We ran DFT (LDA) on an ultrathin sheet of Sn2SeTe [P21/m, monoclinic] (1-layer-thick film) and found that its ionization energy is 4.55 eV.